{"compound": "TmCuPb", "space_group": "P63mc", "method": "r2SCAN", "Cu–Pb nearest-neighbor distance [Å]": 2.73, "Tm–Cu nearest-neighbor distance [Å]": 2.88}
{"compound": "LaMg2CrH8", "space_group": "P-3m1, No. 164", "method": "r2SCAN shifted to the HSE06 gap", "n(E ⊥ c) at 589 nm": 2.84, "index of refraction for c-polarized light (589 nm)": 2.98}
{"compound": "BaAg3Sn", "space_group": "I4mm", "method": "r2SCAN", "EFG tensor eigenvalue V_zz for Ba [×10²¹ V/m²]": -4.40, "asymmetry parameter of the electric field gradient at Ba": 0.00, "size of the Ba NMR quadrupolar coupling C_Q [MHz]": 25.1, "maximum barium nuclear quadrupole resonance (NQR) frequency [MHz]": 12.6, "EFG tensor eigenvalue V_zz for Sn [×10²¹ V/m²]": 6.12, "asymmetry parameter of the electric field gradient at Sn": 0.00}
{"compound": "Nb(S2)(P2S6)", "space_group": "Cmce", "method": "r2SCAN+rVV10 shifted to the HSE06 gap", "static refractive index n(0)": 2.32, "high-frequency dielectric constant": 5.40, "RI at 589 nm": 2.47, "double refraction at long wavelengths": 0.248, "optical birefringence at 589 nm": 0.336, "optical absorption edge at 1 μm⁻¹ (direct transitions only) [eV]": 2.45}